Calculated properties

RuRhIn2Ni4O12 (R3, rhombohedral) / r2SCAN meta-GGA / theoretical electronic band gap 0.00 eV
GaInS2 (R3m, rhombohedral) / HSE06 hybrid DFT / theoretical electronic band gap 2.37 eV